compound & symmetry & case & method & remark & result \\
\hline
Ag2HgGeTe4 & I-4 & Pt substituting for Ag (site 1 of 2), 1 in 8 & r2SCAN+rVV10 & - & substitutional energy 0.5 eV \\
TiSn4S5Se5 & - & Bi substituting for S (site 1 of 5) in a sheet, 1 in 10 & MS-B86bl & doubtful & work function Φ 4.7 eV \\
SrAs$_2$O$_6$(10$\bar{1}$1) slab & P6$_3$/mcm, No. 193 & 3.9 Å film & MACE-MPA-0 (machine-learned potential) & - & γ$_{surf}$ 0.6 J m-2 \\
LaMnSbO$_6$(11$\bar{2}$0) slab & P312, No. 149 & 10.2 Å film & DFT (PBEsol) & - & CBM depth below vacuum 5.0 eV \\